Computed values

Task: estimate the optB88-vdW result for a freestanding sheet of S2Ti in P-3m1, no. 164 (1L nanosheet).
Answer: enthalpy of formation -1.5 eV atom⁻¹

Task: estimate the PBEsol result for the Sc2Se2Te (100) surface in I-4m2, no. 119 (4.1 Å thick layer).
Answer: calculated bandgap energy 1.3 eV

Q: What does revPBE+D3(BJ)+U give for GaInLi2O4 in P-3m1, no. 164?
A: The volume is 12 Å3/atom.

Task: estimate the PBE result for a S-for-F substitution (S_{F}) in α-quartz BeF2 (substitution level 1/18).
Answer: net spin magnetic moment per cell 1 μ_B and maximum spin magnetic moment on a single atom 0.456 μ_B